According to r2SCAN ΔSCF on HSE06 geometries, a Zr atom (bonded to 7 O at 1.99 to 2.62 Å; 3.3 Å from the defect's centre; 1.5 Å into the orthorhombic Hf0.5Zr0.5O2 from the interface) at an O vacancy with added N (charge +5; 1.0 Å into the amorphous SiO2 from the interface) in a stack of orthorhombic Hf0.5Zr0.5O2(100) film on an amorphous SiO2 substrate (remark: atoms' shifts narrowly missed their lab check; one small model of the interface; the alloy is an ordered stand-in; includes a wider rearrangement of the stack; atoms move off their sites; the passivant doesn't stay bonded at the defect; a final state kept from drawing electrons into an empty level) has a change in the same atom's Zr 3d binding energy on introducing the defect of 1.11 eV. At the HSE06 ΔSCF level, a Zr atom (bonded to 5 O at 2.01 to 2.19 Å and 1 Al at 3.15 Å; 2.1 Å from the defect's centre; 1.0 Å into the amorphous ZrO2 from the interface) at an O vacancy (charge 0; 0.1 Å into the amorphous Al2O3 from the interface) in a stack of amorphous ZrO2 on amorphous Al2O3 (remark: atoms' shifts narrowly missed their lab check; one small model of the interface) shows a Zr 3d CLS vs. mean BE inside defect-free a-ZrO2 of -0.61 eV.